First-principles data

- orthorhombic CsSnBr3 (Pnma): r²SCAN+rVV10 density 4.30 g/cm³, energy above competing phases 0 meV/atom, cohesive energy 3.09 eV/atom
- ErRe2Si2 (Pmmn): r²SCAN density 11.66 g/cm³, energy above competing phases 325 meV/atom, states at Fermi level 0.52 per eV per atom
- ilmenite-type LiTaO₃ (#148): r²SCAN density 7.00 g/cm³, energy above competing phases 52 meV/atom, cohesive energy 6.48 eV/atom [experiment: LiTaO3 (R3c): density = 7450 kg/m³, or 7.45 g/cm³ (single crystal, trigonal 3m)]
- tetragonal Hf₉Ni₁₁ (#87): r²SCAN density 12.17 g/cm³, energy above competing phases 76 meV/atom, cohesive energy 5.85 eV/atom, states at Fermi level 0.50 per eV per atom
- IrSBr (R-3), no spin: r²SCAN+rVV10 density 8.43 g/cm³, cohesive energy 4.48 eV/atom
- trigonal AlSn₂PO₆ (#163): r²SCAN+rVV10 density 4.88 g/cm³, energy above competing phases 134 meV/atom, cohesive energy 5.32 eV/atom
- monoclinic ScICl (#12): r²SCAN+rVV10 density 4.11 g/cm³, energy above competing phases 1 meV/atom, cohesive energy 4.12 eV/atom
- tetragonal TlAgCd₂S₄ (#112): r²SCAN+rVV10 density 5.49 g/cm³, cohesive energy 3.04 eV/atom